HSE06 on r²SCAN geometries run on a-In–Ga–Zn–O with cation ratio In:Ga:Zn = 10:1:1, O atom (bonded to 3 In and 1 Zn at 1.93 to 2.32 Å), quenched, defect-free, sample ID 1 (remark: such values missed their lab check; a learned potential made the glass) finished: quadrupole coupling C_Q of ¹⁷O = -2.74 MHz
HSE run on monoclinic IGZO (InGaZnO4) (space group P2/m), oxygen–zinc divacancy (VO–VZn), ordered-cation cell, O site, neighbours 2 Ga + 2 Zn, d_avg = 1.99 Å, M = 0 μB (q = +2), M = 1 μB (q = +1), metastable at q = +2 (remark: may be a broken-symmetry spin state; one charge is never the lowest (negative U)) finished: mass-weighted displacement ΔQ between the charge states (+2/+1) = 5.25 amu^½ Å, largest displacement of an atom between the charge states (+2/+1) = 0.28 Å
ωB97M-V//ωB97X-D3(BJ) run on gas-phase dissociative ionization e⁻ + Mo(NCMe)2 → Mo(NCMe) + MeCN⁺ + 2 e⁻, NCMe: acetonitrile (remark: not checked against measurements) finished: thermochemical threshold energy at 0 K = 12.33 eV
HISS run on interstitial H in amorphous In-Ga-Zn oxide (In:Ga:Zn = 2:3:1), mean over samples, Fermi level at the conduction band minimum, against ½H2 (remark: a learned potential made the glass; not checked against measurements) finished: formation energy at the most stable site (charge +1) = -0.75 eV, formation energy at the most stable site (charge -1, counting only the hydride at -1) = 0.15 eV
HSE06-D3(BJ)//r²SCAN+rVV10 run on β-phase Si3N4(0001) with surface densities of 6.0 nm⁻² for fluorine and 6.0 nm⁻² for NH, ligand transfer F* + Si(CH3)4 → CH3* + SiF(CH3)3, which hands CH3 to a top Si atom (originally bonded to 3 N and 1 F), surface unit cell of 1.50 nm² (remark: not checked against measurements) finished: adsorption energy before reaction (negative if bound) = -0.43 eV, reaction energy (from the separated reactants to the separated products) = 0.03 eV, reaction energy (from the separated reactants to the adsorbed products, before desorption) = -0.57 eV, desorption energy of the gaseous product = 0.60 eV
PBE0-D3(BJ) run on gaseous Ta(NtBu)F3 finished: Ta-N distance (centre to ligand) = 1.745 Å, Ta-F distance (centre to ligand) = 1.873 Å, intrinsic atomic orbital charge on the central Ta = 1.85 e, Bader charge on the central Ta = 2.85 e
DFT-LDA run on perovskite CaTiO3 with 4 La for Ca and 4 Ga for Ti in 8 formula units, one quasi-random cell, stress-free, space group P1, pseudocubic axes a ≤ b ≤ c (remark: the same calculation in r2SCAN+rVV10 missed its lab check; the perovskite cell's tilts and polarity may come from its cation order) finished: soft-mode frequency along a = 211 cm-1, soft-mode frequency along b = 99 cm-1, soft-mode frequency along c = 230 cm-1, soft-mode share of the ionic permittivity along a = 0.11, soft-mode share of the ionic permittivity along b = 0.37, soft-mode share of the ionic permittivity along c = 0.29
GGA-PBEsol run on α-molybdenum disilicide, Cu replacing Mo (CuMo) (remark: not checked against measurements) finished: relaxation volume = 0.4 Å³, slope of the formation energy with tensile biaxial strain in the (001) plane = -48 meV/%, slope of the formation energy with tensile strain under uniaxial stress along [100] = -18 meV/%
transition-state theory on RPBE//r²SCAN+rVV10 run on otherwise H-covered Si(110), reaction CH3* + H* → CH4(g) (recombinative desorption) at two bonded surface atoms (Ge-CH3 and Ge-H), 1.25 nm² cell (remark: r2SCAN+rVV10 missed its lab check on barriers) finished: log10 of the rate constant of crossing the barrier in s⁻¹ (from the start of the path, 400 °C) = -4.1, log10 of the rate constant of crossing the barrier in s⁻¹ (from the start of the path, 600 °C) = 0.0, log10 of the rate constant of crossing the barrier in s⁻¹ (from the start of the path, 800 °C) = 2.6, log10 of the rate constant of crossing the barrier in s⁻¹ (from the start of the path, 1000 °C) = 4.4
ωB97X-D3(BJ) run on gaseous WF3Cl⁻, doublet, anion of: chlorotrifluorotungsten finished: highest Hirshfeld spin population on one F atom = 0.07, Hirshfeld spin population on the Cl atom = 0.08
LC-ωPBE-D3(BJ)/SMD//B3LYP-D4 run on Si-Si scission by F⁻(aq) (Si model cluster: SiH2(OH)-Si(SiH3)3), 3 additional explicit water molecules, 1 M etchant, associative mechanism (remark: this method missed its lab check) finished: Gibbs energy of the reactant complex relative to the separated reactants (25 °C) = 22.1 kJ/mol, Gibbs energy of the first transition state relative to the separated reactants (Si-F forms, 25 °C) = 43.1 kJ/mol, Gibbs energy of the first intermediate relative to the separated reactants (adduct, 25 °C) = 36.3 kJ/mol, Gibbs energy of the second transition state relative to the separated reactants (Si-Si breaks, 25 °C) = 64.9 kJ/mol, Gibbs energy of the second intermediate relative to the separated reactants (with the bond broken and a new group on the center, 25 °C) = 36.5 kJ/mol, Gibbs energy of the third transition state relative to the separated reactants (H transfer, 25 °C) = 41.9 kJ/mol
r²SCAN+rVV10//rev-vdW-DF2 run on *CH2CH → *CH2C + *H over Rh(211) (remark: the same calculation in rev-vdW-DF2 missed its lab check; the slab's lower magnetic state isn't used) finished: activation barrier from the adsorbed reactant = 0.19 eV